Simulation summary

compound & system & functional & remark & calculated zone-centre energy gap of the cell prior to the molecule's arrival [eV] & calculated zone-centre energy gap of the cell before the neighbouring molecule reacts [eV] & calculated zone-center band gap of the transition-state supercell [eV] & calculated Γ-point band gap of the product supercell [eV] \\
\hline
organosilicate glass (SiCOH) with one methyl group to each Si (modelled as Si22C22O33H66) & reaction Si-CH3 + HBr → Si-Br + CH4 of one molecule with one Si-CH3 bond, at one 1.85 Å bond picked for a low transition state, with the attacked Si bonded to 2 O and 2 C, and the leaving C to 3 H and 1 Si at angles of 111°, 111° and 113° to the bond & PBE0-D3(BJ) on r2SCAN+rVV10 geometries & the glass is a bond-switching model & 7.66 & 7.67 & 5.74 & 7.71 \\